Simulation summary

Formula, Space group, System, Theory, Remark, Result
SrPdP, P63/mmc, -, optB88-vdW, doubtful, electronic DOS in a window of about ±0.4 eV centered on the Fermi energy 0.535 states/eV per atom
SnCu4Au, F-43m, "Va_Sn^{0} center, 24-atom simulation cell", vdW-DF2, -, electronic DOS in a window of about ±0.4 eV centered on the Fermi energy 0.382 states/eV per atom
Sc5N4, R-3m, "Va_N^{0} center (site 1 of 2), 36-atom simulation cell", DFT-HSE06, -, electronic DOS in a window of about ±0.4 eV centered on the Fermi energy 0.305 states/eV per atom
AlAu4Ba2Ge3, P-4m2, "Sr_Ba center, x_Sr = 25%", DFT-HSE06, -, electronic DOS in a window of about ±0.4 eV centered on the Fermi energy 0.366 states/eV per atom
RhMoZrHf, F-43m, "Rh_Zr^{0} center, 32-atom simulation cell", DFT-PBEsol, -, electronic DOS in a window of about ±0.4 eV centered on the Fermi energy 0.736 states/eV per atom
PtTiSi2, Pmn2_1, "Ge_Si center (next to 4 Pt, 3 Si and 3 Ti), sublattice concentration 1/16", DFT-r2SCAN, -, electronic DOS in a window of about ±0.4 eV centered on the Fermi energy 0.438 states/eV per atom
PtIrTiMg, I-4m2, "Pd_Pt center, sublattice concentration 1/8", r2SCAN+rVV10, "doubtful: the average over energy may be far from the value at the Fermi level itself, and can even change the other way", electronic DOS in a window of about ±0.4 eV centered on the Fermi energy 0.330 states/eV per atom
Pt7ZrGe2, Fmmm, "Cu_Pt center (10-fold site), sublattice concentration 1/21", DFT-r2SCAN, -, electronic DOS in a window of about ±0.4 eV centered on the Fermi energy 0.283 states/eV per atom
Sr2Bi3, C2/m, "Ag substituting for Bi (9-fold site), 1 in 15", HSEsol, -, electronic DOS in a window of about ±0.4 eV centered on the Fermi energy 0.218 states/eV per atom
Ba2VS4, P21/m, -, DFT-r2SCAN, -, electronic DOS in a window of about ±0.4 eV centered on the Fermi energy 0.269 states/eV per atom; spin polarization ratio near the Fermi energy 99.20 %; largest local magnetic moment (spin contribution) 0.981 μB
Ir2Ti2La, I4/mmm, "Va_La^{0} center, 25-atom simulation cell", DFT-PBEsol, -, electronic DOS in a window of about ±0.4 eV centered on the Fermi energy 0.872 states/eV per atom
Pt3S2Se2Te2, Cm, "neutral Te vacancy (site 2 of 2), 36-atom cell", r2SCAN+D3(BJ), -, electronic DOS in a window of about ±0.4 eV centered on the Fermi energy 0.277 states/eV per atom
SnHf5Sb2, C2/c, "In_Sn center, sublattice concentration 1/4", DFT-HSE06, -, electronic DOS in a window of about ±0.4 eV centered on the Fermi energy 0.516 states/eV per atom
AlGa4Au3Y2, C222, "Zr_Y center, sublattice concentration 1/6", r2SCAN+SOC, -, electronic DOS in a window of about ±0.4 eV centered on the Fermi energy 0.328 states/eV per atom
SnGe3Si10, R3m, "Sb_Ge center (site 2 of 3), sublattice concentration 1/9", DFT-PBEsol, -, electronic DOS in a window of about ±0.4 eV centered on the Fermi energy 0.170 states/eV per atom
GdCd2, P6/mmm, -, DFT-r2SCAN, -, electronic DOS in a window of about ±0.4 eV centered on the Fermi energy 0.593 states/eV per atom; spin polarization ratio near the Fermi energy 17.51 %; largest local magnetic moment (spin contribution) 7.477 μB
Zn5NbZr4, P4/mmm, "Va_Zn^{0} center (site 1 of 3), 40-atom simulation cell", DFT-r2SCAN, -, electronic DOS in a window of about ±0.4 eV centered on the Fermi energy 0.644 states/eV per atom
Cr2Co, I4/mmm, -, DFT-PBEsol, -, electronic DOS in a window of about ±0.4 eV centered on the Fermi energy 0.957 states/eV per atom
L12 Cu3Pd, -, "Ir_Cu center, sublattice concentration 1/24", DFT-PBEsol, -, electronic DOS in a window of about ±0.4 eV centered on the Fermi energy 0.447 states/eV per atom
SnHgEuS4, Ama2, "Va_Eu^{0} center, 28-atom simulation cell", DFT-PBEsol, -, electronic DOS in a window of about ±0.4 eV centered on the Fermi energy 1.083 states/eV per atom; spin polarization ratio near the Fermi energy 81.20 %; total spin moment ms of the cell 19.12 μB; largest local magnetic moment (spin contribution) 6.575 μB
Zr6MnSi2, P-62m, -, v2-sregTM, -, electronic DOS in a window of about ±0.4 eV centered on the Fermi energy 1.072 states/eV per atom
In3NiRh2Y3, P31m, "Sc_Y center, sublattice concentration 1/9", DFT-PBEsol, -, electronic DOS in a window of about ±0.4 eV centered on the Fermi energy 0.648 states/eV per atom
NbZrHf2N4, R-3m, "Sc_Zr center, sublattice concentration 1/4", DFT-HSE06, doubtful, electronic DOS in a window of about ±0.4 eV centered on the Fermi energy 0.296 states/eV per atom
Sn2Ni5Pt, I4/mmm, -, r2SCAN+SOC, -, electronic DOS in a window of about ±0.4 eV centered on the Fermi energy 0.684 states/eV per atom